Calculated properties

HSE06 run on model 2 of the amorphous SiO₂/amorphous InGaZnO₄ heterostructure, In atom (bonded to 4 O at 2.07 to 2.25 Å and 1 N at 2.09 Å; bonded to the added N; 1.6 Å into the amorphous InGaZnO4 from the interface) at an O vacancy with 2 N in place of 2 O beside it (charge 0; 1.3 Å into the amorphous InGaZnO4 from the interface) in a stack (remark: one small model of the interface; includes a wider rearrangement of the stack; atoms move off their sites) finished: ground-state intrinsic atomic orbital charge q_IAO of In = 1.16 e